SrLaMgTaO6 (P2_1, no. 4) by r2SCAN → static relative permittivity ε_r screening a point charge 23.0
chalcopyrite ZnSiAs2 (I-42d) by r2SCAN → static relative permittivity ε_r screening a point charge 12.6